[r²SCAN+rVV10] bare cubic TaN(100), distorted, surface N atom (bonded to 3 Ta, and to Hf of the adsorbate; 0.7 Å above the adsorbate-free surface's top heavy atom) beside intact adsorbed HfCp(NMe2)3, coverage 0.65 per nm² (remark: the thin slab distorts; the surface is metastable, as it has a lower form; a bond of the surface opens): shortest bond length N-Ta = 1.92 Å, longest bond length N-Ta = 2.36 Å, bond length N-Hf (to the adsorbate) = 2.06 Å